compound & space group & case & theory & remark & result \\
\hline
AgNbO$_2$S & Ima2 & - & SevenNet-l3i5 (machine-learned potential) & - & mean atomic volume 17 Å^3/atom \\
Ge$_5$Si & P-3m1 & -2% biaxial strain in the (0001) plane & PET-OMAD-S (machine-learned potential) & - & strain-induced change in total energy 9.185 meV atom⁻¹; average in-plane stress (σ$_{xx}$ + σ$_{yy}$)/2 (tensile > 0) -3.405 GPa \\
SnSiWO6 & R3 & - & DFT (LDA) & - & calculated minimum direct band gap 1.694 eV \\
FeNi5O6 & C2/m & +2% biaxial strain in the (001) plane & DFT-PBE & not the ground state; doubtful & average DOS within approximately ±0.4 eV of the Fermi level 0.598 states/eV per atom; spin polarisation in the vicinity of the Fermi level -52.52 %; strain-induced change in total energy 5.227 meV atom⁻¹ \\
HfMoN2 & P-3m1 & - & PET-OMat-S (machine-learned potential) & without LO-TO splitting & highest-frequency Γ mode without LO–TO splitting 506 cm-1 \\
Mg$_6$CuO$_7$ & R-3m & - & DFT-PBEsol & - & net spin moment 0.1 Bohr magnetons per atom \\
HfZrN & Cmmm & +2% uniaxial strain along [010] & DFT (r2SCAN) & - & longest N–X distance (X = first-shell neighbor) 2.315 Å; mean transverse strain ε$_{trans}$ -0.420 % \\
BaZnF$_4$ & Cmc2$_1$ & +1% uniaxial strain along [100] & CHGNet 0.3.0 (machine-learned potential) & - & strain-induced change in total energy 0.353 meV atom⁻¹; axial stress under uniaxial loading (tensile positive) 0.704 GPa \\
InGaN2 & P3m1 & +2.4% biaxial strain in the (0001) plane & DFT-PBEsol & - & cell parameter a 3.435 Å; length of lattice vector c 10.84 Å; density ρ 6.374 g/cc; avg. NN distance r$_{NN}$ 2.024 Å; minimum distance from Ga to its nearest neighbors 1.932 Å; longest Ga–X distance (X = first-shell neighbor) 2.059 Å \\
ordered Sn$_{0.25}$Ge$_{0.75}$O$_2$ & Cmmm & -3% uniaxial strain along [001] & DFT-PBE & - & lowest zone-center optical phonon frequency (negative if imaginary) 124.7 cm-1 \\
LuGaO$_3$ & C2/m & - & HSE06@PBE & - & calculated E$_{gap}$ 5.0 eV \\
Ba$_2$TiRuO$_6$ & P4/mmm & - & DFT-PBEsol & doubtful: it includes the strain energy of another functional's geometry & heat of formation -2.6 eV atom⁻¹ \\